Computed values

| Crystal | Symmetry | System | Functional | Remark | Result |
|---|---|---|---|---|---|
| ZrMoZn4 | F-43m | - | DFT (LDA) | - | DOS within ~0.4 eV of E_F 0.685 states/eV per atom |
| Al8C3N4 | R-3m | Sb substituting for Al (next to 3 C), 1 in 24 | HISS | - | DOS within ~0.4 eV of E_F 0.086 states/eV per atom |
| RbYbO2 | R-3m | N substituting for O, 1 in 14 | hybrid DFT (HSE06) | - | DOS within ~0.4 eV of E_F 0.484 states/eV per atom |
| trigonal Ba3 Ca1 Ir2 O9 | P-3m1, #164 | - | DFT (r2SCAN) | - | DOS within ~0.4 eV of E_F 0.258 states/eV per atom; spin polarization near E_F -53.78 %; largest single-site spin moment (m_max) 0.942 μB |
| Mg3Y3Au2Ga | P-62m | neutral Ga interstitial, 27-atom cell | mBEEF | - | DOS within ~0.4 eV of E_F 0.544 states/eV per atom |
| CoPtNiAl3 | P4/mmm | - | MS1 | - | DOS within ~0.4 eV of E_F 0.410 states/eV per atom |
| trigonal C2 Si1 V1 | P3m1, #156 | neutral vacant C site (site 4 of 6), cell size N_atoms = 48 | hybrid DFT (HSE06) | - | DOS within ~0.4 eV of E_F 0.231 states/eV per atom |
| HfCoAl5 | P4/mmm | - | TM | - | DOS within ~0.4 eV of E_F 0.348 states/eV per atom |
| cubic Ga1 S4 Ta4 Te4 | F-43m, #216 | - | r2SCAN+SOC | - | DOS within ~0.4 eV of E_F 0.500 states/eV per atom |
| hexagonal Cr2 N1 Rh1 | P-6m2, #187 | - | rev-vdW-DF2 | - | DOS within ~0.4 eV of E_F 0.909 states/eV per atom |
| orthorhombic Ir3 Mg2 Zn3 | Amm2, #38 | neutral N at an interstitial site, cell size N_atoms = 24 | hybrid DFT (HSE06) | - | DOS within ~0.4 eV of E_F 0.325 states/eV per atom |
| Zr5Te4 | I4/m | Co substituting for Zr (12-fold site), 1 in 15 | DFT-PBEsol | - | DOS within ~0.4 eV of E_F 0.619 states/eV per atom; spin polarization near E_F -9.79 %; total spin moment per cell 1.681 μB; largest single-site spin moment (m_max) 1.532 μB |
| monoclinic ordered Sn0.4375Si0.0625Ge0.5 | Cm, #8 | neutral vacant Ge site (site 8 of 8), cell size N_atoms = 48 | DFT-PBEsol | doubtful: a label or description may not fit the structure that was computed | DOS within ~0.4 eV of E_F 0.176 states/eV per atom |
| Sr2ZrAlO6 | Fm-3m | Mo substituting for Zr, 1 in 4 | DFT (r2SCAN) | - | DOS within ~0.4 eV of E_F 0.318 states/eV per atom |
| Y2Pt9Sb | P4/mmm | Lu substituting for Y, 1 in 4 | DFT (r2SCAN) | - | DOS within ~0.4 eV of E_F 0.478 states/eV per atom |
| tetragonal Co2B (dicobalt boride) | I4/mcm, #140 | Re substituting for Co, 1-in-16 replacement | DFT (r2SCAN) | - | DOS within ~0.4 eV of E_F 0.704 states/eV per atom; spin polarization near E_F -47.89 %; total spin moment per cell 19.79 μB; largest single-site spin moment (m_max) 1.552 μB |